With WC, we obtain for Sr6Ca2N4Se [#160] (remark: doubtful: it includes the strain energy of another functional's geometry) a formation enthalpy of -1.06 eV/atom. With GGA-PBEsol, we obtain for Sc2Pd2HgAu [#38] a formation enthalpy of -0.81 eV/atom. With TPSS, we obtain for RhPt [Pm-3m] a formation enthalpy of 0.21 eV/atom. With optB86b-vdW, we obtain for Sn2Ge3SeTe4 [#160] (remark: doubtful: it includes the strain energy of another functional's geometry) a formation enthalpy of -0.23 eV/atom. Calculations on TiCoPtCu [#216] with HSE06 yield a formation enthalpy of -0.34 eV/atom. With HSE06, we obtain for PdAuZn [I4mm] (remark: doubtful: it includes the strain energy of another functional's geometry) a formation enthalpy of -0.43 eV/atom. With rVV10, we obtain for VHf2S2Se4 [#5] a formation enthalpy of -1.15 eV/atom. Calculations on InSBr [P3m1] with r2SCAN+D3(BJ) yield a formation enthalpy of -1.01 eV/atom. Calculations on Lu2Mn3Fe [#166] with r²SCAN (remark: doubtful) yield a formation enthalpy of 0.04 eV/atom. Calculations on Ra2SrSeS2 [#15] with GGA-PBEsol yield a formation enthalpy of -1.99 eV/atom. With HSE06, we obtain for RuIr [#156] (remark: doubtful: it includes the strain energy of another functional's geometry) a formation enthalpy of 0.02 eV/atom. Calculations on MgIr2Ga [#225] with GGA-PBEsol yield a formation enthalpy of -0.42 eV/atom. With GGA-PBEsol, we obtain for Rb2HgSe [#225] a formation enthalpy of -0.73 eV/atom. With MACE-MPA-0 (machine-learned potential), we obtain for YZrO2 [P4/mmm] a formation enthalpy of -2.60 eV/atom. Calculations on BiSb3Se4Te2 [#8] with r2SCAN+rVV10 yield a formation enthalpy of -0.26 eV/atom. With GGA-PBEsol, we obtain for TiMoSiC3 [#156] a formation enthalpy of 0.09 eV/atom. With r²SCAN, we obtain for Sc2GeSe [#194] a formation enthalpy of -1.43 eV/atom. Calculations on Sc2S2Te [#71] with GGA-PBEsol yield a formation enthalpy of -1.72 eV/atom. With LDA, we obtain for BaPbTi3O8 [#8] (remark: doubtful: it includes the strain energy of another functional's geometry) a formation enthalpy of -3.07 eV/atom. Calculations on YZr2Pt2Rh [#107] with r²SCAN yield a formation enthalpy of -1.03 eV/atom. Calculations on Ba2Ca4Sr3Mg3 [C2/m] with GGA-PBEsol yield a formation enthalpy of -0.02 eV/atom. With LDA, we obtain for manganese mononitride (MnN) [#189] (remark: doubtful) a formation enthalpy of -0.39 eV/atom. With rev-vdW-DF2, we obtain for Ba3SrAu4Sn2 [#5] (remark: doubtful: it includes the strain energy of another functional's geometry) a formation enthalpy of -0.72 eV/atom. With r²SCAN, we obtain for WNb [#227] a formation enthalpy of -0.06 eV/atom.